DFT results

[r2SCAN+rVV10] In2Te3 (Imm2, orthorhombic): modulus of elasticity in shear = 13.7 GPa, elastic modulus = 34.8 GPa, Poisson's coefficient ν = 0.27, crystal density = 5.65 g/cm^3, hydrostatic bulk modulus = 24.7 GPa, Ranganathan–Ostoja-Starzewski anisotropy index = 1.3 [lab value: In2Te3 (F-43m): density 5.78 g/cm³ (300 K)]
[r2SCAN+rVV10] YbYCl6 (C2, monoclinic): N_V (300 K) = 9.7e+20 cm⁻³, separation of the two highest valence bands in the VBM spin channel = 0.00 eV
[DFT-r2SCAN] ScPd3Pt (C2/m): average atomic basin volume of scandium from Bader analysis = 9.8 Å³, average atomic basin volume of palladium from Bader analysis = 16.8 Å³, average atomic basin volume of platinum from Bader analysis = 18.7 Å³
[r2SCAN+U] Ba2MoF7 (P1, triclinic): stiffness coefficient c44 = 11.5 GPa, stiffness coefficient c55 = 22.9 GPa, stiffness coefficient c66 = 22.9 GPa, stiffness coefficient c14 = 2.7 GPa, stiffness coefficient c15 = 0.9 GPa, stiffness coefficient c16 = -0.2 GPa